We ran PBEsol on tetragonal In3Ge (I4/mmm, no. 139) (remark: doubtful: the cell and its end members may not have kept one structure) and found that its energy of mixing from In and Ge in the I4/mmm structure is 21.92 meV/atom.